1. KNa2TlCl4 (P2/m): HSE06 mean atomic volume 27.6 Å³ per atom
2. InGa2BSb3P (Cm), +2% biaxial strain in the (010) plane: CAM-B3LYP (remark: doubtful: the cell isn't fully relaxed) mean atomic volume 26.0 Å³ per atom
3. NiCu3Ga2 (P-3m1): PET-OMat-S (machine-learned potential) stiffness matrix element C44 25.44 GPa, isotropic Poisson ratio (VRH) 0.389, isotropic aggregate VP 4.314 km/s, isotropic aggregate VS 1.839 km/s, Debye temperature derived from elastic moduli 263.1 K
4. W3MoN4 (P3m1): PBEsol mean atomic volume 11.5 Å³ per atom
5. CuIn3N2S2 (P-4m2): r²SCAN ΔEf -0.34 eV per atom
6. BiSbSeTe2 (P2/m): PET-OMAD-S+D3(BJ) (machine-learned potential) ΔEf -0.24 eV per atom
7. MgCd2SeSTe (Cm): RS-DDH calculated band gap 2.17 eV
8. Mg5In (P-62m): LDA N(E) within ~0.2 eV of EF 0.442 states/eV per atom
9. Ba2PI (R3m): PBEsol stiffness matrix element C13 17.14 GPa, stiffness matrix element C33 49.84 GPa, stiffness matrix element C44 14.24 GPa, isotropic Poisson ratio (VRH) 0.285, isotropic aggregate VP 3.160 km/s, isotropic aggregate VS 1.733 km/s
10. SrC2-II (C2/c): HSE06 calculated direct band gap 3.835 eV
11. SrTiSb (I4/mmm): MACE-MPA-0 (machine-learned potential) B0 39 GPa
12. VTaMoRu (P4mm): SevenNet-l3i5 (machine-learned potential) B0 259 GPa